First-principles data

Calculations on La₂AuO₄ (I4/mmm) with WC yield an energy of formation of -2.6 eV per atom.
With PET-OMat-S (machine-learned potential), we obtain for Sn3Ge2SiN8 (C2/m) an energy of formation of 0.0 eV per atom.
With DFT-PBEsol, we obtain for WTiO4 (Imm2) an energy of formation of -2.3 eV per atom.
With PET-MAD-S 1.6 (machine-learned potential), we obtain for TaSi₄C₅ (P3m1) an energy of formation of -0.2 eV per atom.
Calculations on GaSb₃STe₂Se₃ (Cm) with PBE+D3(BJ) yield an energy of formation of -0.2 eV per atom.
With DFT (LDA), we obtain for TaWMo₂S₈ (P3m1) (remark: doubtful: it includes the strain energy of another functional's geometry) an energy of formation of -1.1 eV per atom.
With MACE-MPA-0 (machine-learned potential), we obtain for Ti3Cu2Al2 (I4mm) an energy of formation of -0.3 eV per atom.
Calculations on Ti₄Ir₇Ge₆ (Im3̄m) with DFT-r2SCAN (remark: doubtful: it includes the strain energy of another functional's geometry) yield an energy of formation of -0.7 eV per atom.